Computed values

Within harmonic transition-state theory on rev-vdW-DF2, bond scission in CH3NCH2* yielding CH3NCH* + H* on hexagonal MoSi2(10-11) terminated by Si atoms (remark: this method missed its lab check on barriers) is found to have a log10 of the forward rate constant in s⁻¹ at 200 °C of 4.3, a log10 of the forward rate constant in s⁻¹ at 300 °C of 5.9, a log10 of the forward rate constant in s⁻¹ at 400 °C of 7.0, a log10 of the reverse rate constant in s⁻¹ at 300 °C, per site at unit coverages of 3.5 and a log10 of the reaction probability per gas-surface collision at 300 °C of 0.0.